Computed values

LDA run on monoclinic Nb1 Pt1 Te4 [P2/m] finished: electronic DOS in a window of about ±0.2 eV centered on the Fermi energy = 0.667 states/eV per atom
PBE run on orthorhombic Ge7 Pb1 [Pmm2] finished: electronic DOS in a window of about ±0.2 eV centered on the Fermi energy = 0.093 states/eV per atom
PBEsol run on hexagonal O2 P2 V1 Y2 [P-6m2], at 2.5 gigapascals (remark: doubtful) finished: electronic DOS in a window of about ±0.2 eV centered on the Fermi energy = 0.358 states/eV per atom
PBEsol run on rhombohedral Cd3 Sn1 Te4 [R3m], with the lattice vectors of SnGe3Te4 finished: electronic DOS in a window of about ±0.2 eV centered on the Fermi energy = 0.209 states/eV per atom
r2SCAN run on cubic Al1 Ni2 Ti1 [Fm-3m] finished: electronic DOS in a window of about ±0.2 eV centered on the Fermi energy = 0.817 states/eV per atom, mean Fermi velocity ⟨v_F⟩ = 3.235 10⁵ m/s, modulus of rigidity (Hill average) = 73.72 GPa, Young's modulus E in the Hill approximation = 194.8 GPa, second-order elastic constant C11 = 239.2 GPa, second-order elastic constant C12 = 152.1 GPa [observed: Al1 Ni2 Ti1 (phase not stated): Young's modulus = 262.3 GPa (reaction phase in brazed joint, nanoindentation)]
r2SCAN run on HfTi2NbSi4 [Pmmm], +2.4% biaxial strain in the (001) plane finished: electronic DOS in a window of about ±0.2 eV centered on the Fermi energy = 0.541 states/eV per atom, E_strain = 8.855 meV per atom, mean in-plane stress σ_∥ (positive = tensile) = 3.630 GPa
revTPSS run on cubic As1 Te1 [Fm-3m] finished: electronic DOS in a window of about ±0.2 eV centered on the Fermi energy = 0.525 states/eV per atom, mean Fermi velocity ⟨v_F⟩ = 15.19 10⁵ m/s
PBE run on trigonal Cd3 Se2 Te1 [P-3m1] finished: electronic DOS in a window of about ±0.2 eV centered on the Fermi energy = 0.234 states/eV per atom, modulus of rigidity (Hill average) = 23.48 GPa, Young's modulus E in the Hill approximation = 61.74 GPa, second-order elastic constant C11 = 84.05 GPa, second-order elastic constant C12 = 41.42 GPa, second-order elastic constant C13 = 40.90 GPa
LDA run on CrNbN2 [R-3m] finished: electronic DOS in a window of about ±0.2 eV centered on the Fermi energy = 0.503 states/eV per atom, mean Fermi velocity ⟨v_F⟩ = 5.058 10⁵ m/s, spin polarisation in the vicinity of the Fermi level = -9.79 %, largest on-site spin moment = 1.701 Bohr magnetons
PBE run on AgAl [P-6m2] finished: electronic DOS in a window of about ±0.2 eV centered on the Fermi energy = 0.259 states/eV per atom, mean Fermi velocity ⟨v_F⟩ = 9.627 10⁵ m/s
r2SCAN run on trigonal Mo1 N2 Zr1 [P-3m1] finished: electronic DOS in a window of about ±0.2 eV centered on the Fermi energy = 0.298 states/eV per atom, mean Fermi velocity ⟨v_F⟩ = 3.756 10⁵ m/s
PBEsol run on WMoMnB2 [Cmmm], -2.25% biaxial strain in the (001) plane finished: electronic DOS in a window of about ±0.2 eV centered on the Fermi energy = 0.560 states/eV per atom, spin polarisation in the vicinity of the Fermi level = 18.97 %, largest on-site spin moment = 1.658 Bohr magnetons, E_strain = 18.17 meV per atom, mean in-plane stress σ_∥ (positive = tensile) = -12.11 GPa
PBE run on cubic Al1 Co1 [Pm-3m], with the lattice vectors of RhAl finished: electronic DOS in a window of about ±0.2 eV centered on the Fermi energy = 0.597 states/eV per atom, mean Fermi velocity ⟨v_F⟩ = 2.700 10⁵ m/s, modulus of rigidity (Hill average) = 60.06 GPa, Young's modulus E in the Hill approximation = 145.4 GPa, second-order elastic constant C11 = 132.5 GPa, second-order elastic constant C12 = 59.22 GPa [observed: unstrained Al1 Co1 (B2, Pm-3m): Young's modulus = 294 GPa]
WC run on L12 Au3Cu, uniaxial strain ε = -1% along [001] (remark: doubtful) finished: electronic DOS in a window of about ±0.2 eV centered on the Fermi energy = 0.328 states/eV per atom
r2SCAN run on orthorhombic Ge3 Y1 [Cmcm], biaxially strained by -2% in the (001) plane finished: electronic DOS in a window of about ±0.2 eV centered on the Fermi energy = 0.288 states/eV per atom, E_strain = 8.104 meV per atom, mean in-plane stress σ_∥ (positive = tensile) = -3.248 GPa
rev-vdW-DF2 run on AlBAs2 [Pmma] (remark: doubtful) finished: electronic DOS in a window of about ±0.2 eV centered on the Fermi energy = 0.049 states/eV per atom